Calculated properties

* NbWO4 (space group P2_1/c, monoclinic): DFT (PBE) volume per atom 10.7 Å³ per atom
* CuBiTeSe (space group Pmc21): revPBE volume per atom 31.1 Å³ per atom